Compound	Case	Theory	Remark	Result
Ga vacancy near the interface between HfO2 and GaAs(110)	5.0 Å into the GaAs from interface 2, the lower (110) face of GaAs against HfO2, at a site bonded to 4 As	DFT-HSE06	one site in one model; a metastable level; a broken-symmetry spin state; this method missed its lab check	-1/-2 CTL relative to the GaAs VBM 0.36 eV; trap level (-1/-2) below E_C of GaAs 0.89 eV; (-1/-2) charge transition level above the a-HfO2 VBM 3.52 eV; E_CBM(a-HfO2) − ε(-1/-2) 2.03 eV
interstitial H near the Al2O3–GaAs(001) interface (As-terminated GaAs)	3.5 Å into the amorphous Al2O3 from interface 2, the lower As-terminated (001) face of GaAs against Al2O3, bonded to 1 O at charge +1, bonded to 1 Al at charge -1	DFT-HSE06	one site in one model; its depth differs with its charge; this method missed its lab check	+1/-1 CTL relative to the GaAs VBM 0.25 eV; trap level (+1/-1) below E_C of GaAs 1.00 eV; (+1/-1) charge transition level above the a-Al2O3 VBM 3.94 eV; E_CBM(a-Al2O3) − ε(+1/-1) 1.50 eV